| formula | system | method | remark | result |
|---|---|---|---|---|
| amorphous SiO2 with 4.1 OH per nm² | reaction O-[C4H12NSi]* + HfCpCl3 → O-Hf(C5H5)Cl2* + [C4H12NSi]Cl (HfCpCl3 = trichloro(cyclopentadienyl)hafnium) at a full inhibitor layer of bis(dimethylamino)dimethylsilane (bound by SiMe2(NMe2)2 + H* → SiC4H12N* + C2H7N; 2.1 per nm²), 1.45 nm² cell | r2SCAN+rVV10 | one patch of a glass that a learned potential made; the slab has a lower form | Bader charge of the reacting O atom at the transition state -1.59 e; Bader charge of the reacting Si atom at the transition state 2.98 e; Bader charge of the reacting Hf atom at the transition state 2.43 e; Bader charge of the reacting Cl atom at the transition state -0.70 e |
| hydroxylated monoclinic HfO$_2$($\bar{1}$11) with 2.3 terminal and 2.3 bridging OH/nm² | reaction O-H* + SiMe3(NC4H8) → O-SiMe3* + pyrrolidine (first ligand exchange), 1.31 nm² cell | r2SCAN+rVV10 | - | Bader charge of the reacting O atom at the transition state -1.28 e; Bader charge of the reacting H atom at the transition state 0.50 e; Bader charge of the reacting Si atom at the transition state 2.97 e; Bader charge of the reacting N atom at the transition state -1.35 e |
| amorphous Al$_2$O$_3$ film surface with an areal OH density of 7.2/nm² | reaction [C4H9O3P]H* + HfCl4 → [C4H9O3P]HfCl3* + HCl at a full inhibitor layer of butylphosphonic acid (bound by BuPO3H2 + OH* → PC4H10O3* + H2O; 5.4 per nm²), less one molecule per cell,, 1.11 nm² cell | r2SCAN+rVV10 | one patch of a glass that a learned potential made; the reference layer relaxed to a lower form; the slab has a lower form | Bader charge of the reacting O atom at the transition state -1.45 e; Bader charge of the reacting H atom at the transition state 0.45 e; Bader charge of the reacting Hf atom at the transition state 2.48 e; Bader charge of the reacting Cl atom at the transition state -0.48 e |